Computed values

PBE predicts that BaIr2Sn2 (#139) has a volumetric mass density of 10.34 g cm⁻³, a decomposition energy ΔE_d (compound minus competing phases) of 45 meV atom⁻¹, an atomisation energy per atom of 4.96 eV atom⁻¹ and a D(E_F) of 0.32 per eV per atom.
r2SCAN predicts that CuGa (#12) has a volumetric mass density of 7.82 g cm⁻³, a decomposition energy ΔE_d (compound minus competing phases) of -10 meV atom⁻¹, an atomisation energy per atom of 3.48 eV atom⁻¹ and a D(E_F) of 0.24 per eV per atom.
r2SCAN predicts that La2ON (#166) has a volumetric mass density of 7.19 g cm⁻³, an atomisation energy per atom of 6.25 eV atom⁻¹ and a D(E_F) of 0.30 per eV per atom.
r2SCAN predicts that pyrochlore Cd2Sb2O7 has a volumetric mass density of 7.06 g cm⁻³, a decomposition energy ΔE_d (compound minus competing phases) of -56 meV atom⁻¹ and an atomisation energy per atom of 4.01 eV atom⁻¹.
r2SCAN+rVV10 predicts that Cd4Ge3Se10 (C2) has a volumetric mass density of 5.16 g cm⁻³, a decomposition energy ΔE_d (compound minus competing phases) of 17 meV atom⁻¹ and an atomisation energy per atom of 3.11 eV atom⁻¹.
r2SCAN gives TlZnF3 (#221) a volumetric mass density of 7.75 g cm⁻³, a decomposition energy ΔE_d (compound minus competing phases) of -8 meV atom⁻¹ and an atomisation energy per atom of 3.59 eV atom⁻¹.
r2SCAN predicts that Hf2V2AsP (Cmmm) has a volumetric mass density of 10.02 g cm⁻³, a decomposition energy ΔE_d (compound minus competing phases) of 33 meV atom⁻¹, an atomisation energy per atom of 5.72 eV atom⁻¹ and a D(E_F) of 0.56 per eV per atom.
r2SCAN predicts that LaYNi4 (#129) has a volumetric mass density of 7.31 g cm⁻³, a decomposition energy ΔE_d (compound minus competing phases) of 63 meV atom⁻¹, an atomisation energy per atom of 4.71 eV atom⁻¹ and a D(E_F) of 0.49 per eV per atom.